DFT results

Mo2SeS3, sheet, -2.4% uniaxial strain along a shortest lattice vector | GFN1-xTB (tight binding) | harmonic average of the effective mass of holes over crystal directions: 1.437 m0 | ΔE vs. the undeformed cell: 4.662 meV per atom | uniaxial stress as force per unit width (positive for tension): -2.045 N/m
SrCaZr2O6 (I-42m) | PBEsol | harmonic average of the effective mass of holes over crystal directions: 0.959 m0
ordered Hf0.5Zr0.25Ti0.25O2 (#21), +1.2% biaxial strain in the (001) plane | r2SCAN+D3(BJ) (remark: doubtful) | harmonic average of the effective mass of holes over crystal directions: 2.992 m0
In6P5As (#156) | PBEsol (remark: doubtful: the gap is so narrow that the bands may be inverted) | harmonic average of the effective mass of holes over crystal directions: 0.083 m0